DFT results

Calculations on VTiHfN<sub>3</sub> (P3m1, #156) (biaxially strained by -1.6% in the (0001) plane) with DFT-PBEsol yield a density of states within about 0.2 eV of the Fermi level of 0.470 states/eV per atom, an energy relative to the unstrained cell of 7.631 meV/atom and a mean in-plane stress, positive in tension of -8.002 GPa.
With DFT-r2SCAN, we obtain for AlZn<sub>2</sub>PdY<sub>4</sub> (R-3m, #166) a density of states within about 0.2 eV of the Fermi level of 0.576 states/eV per atom.
Calculations on Co2NiGe2 (R3m) (-1.6% uniaxial strain along [11-20]) with DFT-r2SCAN yield a density of states within about 0.2 eV of the Fermi level of 0.489 states/eV per atom, an energy relative to the unstrained cell of 1.461 meV/atom and a uniaxial stress, positive in tension of -2.443 GPa.
Calculations on RuTa<sub>3</sub> (Pm-3n, #223) with vdW-DF-cx yield a density of states within about 0.2 eV of the Fermi level of 0.607 states/eV per atom and an energy relative to the P4/mmm structure of 16.02 meV/atom.
Calculations on IrGe<sub>2</sub> (Pnnm, #58) with DFT (LDA) yield a density of states within about 0.2 eV of the Fermi level of 0.415 states/eV per atom.
Calculations on CaY3 (P4/mmm) with DFT-r2SCAN yield a density of states within about 0.2 eV of the Fermi level of 1.607 states/eV per atom, a mean Fermi velocity of 1.992 10⁵ m/s, a Drude plasma energy (mean over directions) of 2.635 eV, a Drude plasma energy (in the basal plane) of 2.723 eV, a Drude plasma energy (along c) of 2.449 eV and a resistivity times mean free path, ρλ (mean over directions) of 18.64 10⁻¹⁶ Ω m².
With optB86b-vdW, we obtain for Pt<sub>3</sub>TaMg<sub>2</sub> (P4/mmm, #123) a density of states within about 0.2 eV of the Fermi level of 0.422 states/eV per atom.
With HSEsol, we obtain for AlTi<sub>2</sub>HfB (P4/mmm, #123) a density of states within about 0.2 eV of the Fermi level of 0.414 states/eV per atom.
Calculations on XA-type CoFe<sub>2</sub>Si (biaxially strained by +0.75% in the (001) plane) with SCAN+rVV10 yield a density of states within about 0.2 eV of the Fermi level of 0.359 states/eV per atom, a mean Fermi velocity of 4.449 10⁵ m/s, a spin polarisation near the Fermi level of 48.89 %, a largest spin moment on one atom of 2.773 μB, an energy relative to the unstrained cell of 1.351 meV/atom and a mean in-plane stress, positive in tension of 2.476 GPa.
With DFT-r2SCAN, we obtain for FeSi-type ReSi a density of states within about 0.2 eV of the Fermi level of 0.615 states/eV per atom.
Calculations on In4Co (I4/m) (on the lattice of Mg4Co) with DFT-r2SCAN yield a density of states within about 0.2 eV of the Fermi level of 0.658 states/eV per atom.
With DFT-r2SCAN, we obtain for Al<sub>3</sub>InN<sub>3</sub>As (R3m, #160) (biaxially strained by +0.75% in the (0001) plane) a density of states within about 0.2 eV of the Fermi level of 0.100 states/eV per atom, an energy relative to the unstrained cell of 1.066 meV/atom and a mean in-plane stress, positive in tension of 1.711 GPa.
With r2SCAN+rVV10, we obtain for Ti<sub>2</sub>SnTe<sub>6</sub> (C2/m, #12) (remark: doubtful) a density of states within about 0.2 eV of the Fermi level of 0.411 states/eV per atom.
Calculations on TiP-type ZrAs (P6<sub>3</sub>/mmc, #194) with SCAN yield a density of states within about 0.2 eV of the Fermi level of 0.308 states/eV per atom.
Calculations on BiAuOTe (P4/nmm, #129) with optB88-vdW yield a density of states within about 0.2 eV of the Fermi level of 0.071 states/eV per atom.
With DFT (LDA), we obtain for Ni<sub>3</sub>Ir<sub>3</sub>CrV (P-6m2, #187) a density of states within about 0.2 eV of the Fermi level of 1.019 states/eV per atom, a spin polarisation near the Fermi level of 8.74 % and a largest spin moment on one atom of 0.698 μB.